DFT results

Formula; System; Theory; Remark; Result
a-Si3N4 with an areal density of 4.3 per nm² for NH2 and 4.3 per nm² for NH; "RuO4 adsorbed on a full inhibitor layer of butanoic acid (bound by nPrCOOH + NH2* → C4H7O2* + NH3; 4.3 per nm²), less one molecule per cell,, 1.16 nm² cell"; transition-state theory on rev-vdW-DF2//r2SCAN+rVV10; "not checked against measurements; one patch of a glass that a learned potential made; the slab has a lower form; with estimated vibrations"; "Arrhenius Ea for molecular desorption at 250 °C 0.28 eV; log10 of the molecular desorption rate constant in s⁻¹ at 150 °C 12.0; log10 of the molecular desorption rate constant in s⁻¹ at 250 °C 12.7"
amorphous SiO2 with 4.1 OH per nm²; "bis(cyclopentadienyl)ruthenium adsorbed on a full inhibitor layer of bis(dimethylamino)dimethylsilane (bound by SiMe2(NMe2)2 + H* → SiC4H12N* + C2H7N; 2.1 per nm²), 1.45 nm² cell"; transition-state theory on HSE06-D3(BJ)//r2SCAN+rVV10; "not checked against measurements; one patch of a glass that a learned potential made; the slab has a lower form; with estimated vibrations"; "Arrhenius Ea for molecular desorption at 250 °C 0.66 eV; log10 of the molecular desorption rate constant in s⁻¹ at 150 °C 8.4; log10 of the molecular desorption rate constant in s⁻¹ at 250 °C 9.9; log10 of the molecular desorption rate constant in s⁻¹ at 350 °C 10.9"